Simulation summary

1. fragmentation pathway [CH2Cl]⁺ → CH2 + [Cl]⁺ (gas phase): ωB97M-V//ωB97X-D3(BJ) (remark: not checked against measurements) dissociation energy D_0 8.42 eV
2. reaction AsO2F⁺(g) → AsO2⁺(g) + F(g): ωB97M-V//ωB97X-D3(BJ) (remark: not checked against measurements) dissociation energy D_0 2.06 eV
3. gas-phase dissociation CHF=CF⁻ → CHFC + F⁻, parent molecule: 1,2-difluorovinyl radical: ωB97M-V//ωB97X-D3(BJ) (remark: not checked against measurements) dissociation energy D_0 3.01 eV
4. fragmentation pathway [CH2FI]⁺ → CHFI + [H]⁺ (gas phase): ωB97M-V//ωB97X-D3(BJ) (remark: not checked against measurements) dissociation energy D_0 8.01 eV
5. gas-phase dissociation C6H5Cl⁻ (much stretched) → C6H4Cl⁻ (SMILES Clc1[c]cccc1) + H, parent molecule: chlorobenzene: ωB97M-V//ωB97X-D3(BJ) (remark: not checked against measurements; the ion is at best metastable) dissociation energy D_0 2.77 eV
6. gas-phase dissociation BMe2(NSi2H6)⁺ → BMe(NSi2H6) + CH3⁺: ωB97M-V//ωB97X-D3(BJ) (remark: not checked against measurements) dissociation energy D_0 5.22 eV
7. unimolecular decomposition of the isolated Rh(SiH3)(CO)3 cation to Rh(SiH3)(CO)2 + CO⁺: ωB97M-V//ωB97X-D3(BJ) (remark: not checked against measurements) dissociation energy D_0 7.40 eV
8. the gas-phase dissociation Si(vinyl)F⁺ → SiF + C2H3⁺: ωB97M-V//ωB97X-D3(BJ) (remark: not checked against measurements) dissociation energy D_0 3.43 eV